Computed values

Crystal; Space group; Case; Method; Remark; Result; measured
tetragonal W3Ru2Ni; P4/mmm, no. 123; -; PET-OMat-S (machine-learned potential); without LO-TO splitting; highest-frequency Γ mode without LO–TO splitting 207 1/cm; -
rhombohedral Y3ScO6; R-3, no. 148; biaxially strained by +2.25% in the (10-10) plane; r²SCAN; -; "total energy per atom referenced to zero strain 11.18 meV atom⁻¹; mean in-plane stress (negative in compression) 5.745 GPa"; -
orthorhombic lithium aluminum selenide; Aem2, no. 39; -; r²SCAN; doubtful; hole eff. mass (directional harmonic avg.) 1.100 m0; -
trigonal Hf2Mn4Al3; P-3m1, no. 164; magnetic ordering: ferromagnetic; MS-B86bl; -; "D(E) averaged from about 0.4 eV below to about 0.4 eV above EF 0.557 states/eV per atom; near-EF spin polarization -74.87 %; largest on-site spin moment 1.636 μ_B"; -
tetragonal BaSr2Ti3O9; P4/mmm, no. 123; biaxially strained by +1% in the (100) plane; HSE; -; calculated band gap 3.21 eV; -
rhombohedral cadmium sulphide; R-3m, no. 166; -; r2SCAN+D3(BJ); -; "second-order elastic constant C13 10.78 GPa; second-order elastic constant C33 30.39 GPa; second-order elastic constant C44 5.28 GPa; VRH Poisson's ratio 0.369"; CdS (hexagonal, P63mc): Poisson's ratio 0.38 (293 K, polycrystal average from single-crystal data)
rhombohedral Zr6W; R-3, no. 148; -; EAM (force field); without LO-TO splitting; highest-frequency Γ mode without LO–TO splitting 204 1/cm; -
triclinic CH3N3O2Se; P-1, no. 2; -; DSH; -; calculated band gap 7.14 eV; -
tetragonal YbFCl; P4/nmm, no. 129; pressurized to 6 GPa; SCAN; -; "strong optical absorption onset E_onset at 10 μm⁻¹ 8.100 eV; spectral reflectance at 589 nm 8.859 %; RI at 589 nm 1.847; extinction coefficient at 589 nm 0.000; RI at 193 nm 2.119; extinction coefficient at 193 nm 0.001"; -
In2Sn3S3Te3; R3m; -; MS1; -; D(E) averaged from about 0.4 eV below to about 0.4 eV above EF 0.258 states/eV per atom; -
tetragonal V5Te2; I4/mmm, no. 139; with the lattice vectors of V5Se2; r2SCAN+D3(BJ); -; "average nearest-neighbor distance 2.584 angstrom; average distance from the Te site to its 5 nearest neighbors 2.692 angstrom"; -
cubic Cs2LiYI6; Fm-3m, no. 225; -; HSE; -; calculated band gap 4.06 eV; -
rhombohedral silver cyanide; R3m, no. 160; -; rev-vdW-DF2; -; volume per atom 18.5 Å³ per atom; -
cubic Mg2SiSe4; Fd-3m, no. 227; -; optPBE-vdW; without LO-TO splitting; highest-frequency Γ mode without LO–TO splitting 368 1/cm; -
trigonal CsMnOsO6; P312, no. 149; -; MS-PBEl; -; magnetization M 0.44 μ_B/atom; -
tetragonal Mo2Co; I4/mcm, no. 140; -; GGA-PBEsol; -; volume per atom 13.6 Å³ per atom; -
trigonal TiCuB; P-3m1, no. 164; biaxially strained by +3% in the (0001) plane; PET-MAD-S 1.6 (machine-learned potential); -; volume per atom 12.0 Å³ per atom; -
triclinic C14H12F12I2N2; P-1, no. 2; pressurized to 6 GPa; HISS; -; calculated direct gap Eg,dir 5.539 eV; -
AcFeO6Cl; P312; -; HSE; doubtful; calculated band gap 1.25 eV; -
monoclinic PdPtBi2O8; P2/m, no. 10; biaxially strained by -1% in the (100) plane; GGA-PBEsol; doubtful: the cells may differ in a second way, such as a distortion that only some of them made, so their differences needn't come from the stated change; "D(E) averaged from about 0.4 eV below to about 0.4 eV above EF 0.386 states/eV per atom; total energy per atom referenced to zero strain 0.770 meV atom⁻¹; mean in-plane stress (negative in compression) -0.792 GPa"; -
trigonal LaHfSbO6; P312, no. 149; -; r²SCAN; -; bulk modulus 141 GPa; -
monoclinic C18F12; C2/c, no. 15; -; LDA; doubtful: it includes the strain energy of another functional's geometry; E_form -0.72 eV per atom; -
SrZn2InGe; I4mm; on the lattice of SrMg2InGe; r2SCAN+rVV10; -; calculated band gap 0.00 eV; -
Ni2AgCuIn8; P422; -; PET-OMat-S (machine-learned potential); -; lowest zone-center optical phonon frequency (negative if imaginary) 43.49 1/cm; -